Ge2Si5As5 in P2/m, (001) surface | DFT (r2SCAN) | surface formation energy: 0.2 J m-2
Ga3AsSe3 in R3m, (11-20) surface | r2SCAN+rVV10 | surface formation energy: 0.8 J m-2